Simulation summary

Formula & Space group & Case & Theory & Remark & Result \\
\hline
TaIr2Ga & I4/mmm & - & HSE06 hybrid DFT & doubtful: it includes the strain energy of another functional's geometry & heat of formation -0.80 eV/atom \\
Zn$_{2}$CaRb$_{2}$Se$_{4}$ & C2/m & (0 1 0) surface plane, t$_{film}$ = 6.2 Å & HSE06 hybrid DFT & - & CBM depth below vacuum 2.68 eV \\
CrNb$_{2}$TaN$_{2}$ & P4/nmm & (1 0 0) surface plane, t$_{film}$ = 9.2 Å & HSE06 hybrid DFT & - & calculated energy gap 0.00 eV \\
Cu$_{4}$YP$_{2}$ & P4$_{2}$/mnm & (0 0 1) surface plane, t$_{film}$ = 9.4 Å & DFT (PBEsol) & - & surface energy σ 1.46 J/m² \\